Task: estimate the rev-vdW-DF2 result for one Co dopant at a first-layer Cu lattice site of the Cu(100) slab.
Answer: height of Co relative to the top atomic plane of the clean surface -0.03 angstrom, deviation of the cobalt atom from the regular lattice position 0.03 angstrom, nearest-neighbor Co–Cu distance 2.49 angstrom, Bader charge on Co 0.08 e, change in the slab's magnetic moment 1.6 μ_B and maximum host-atom displacement 0.03 angstrom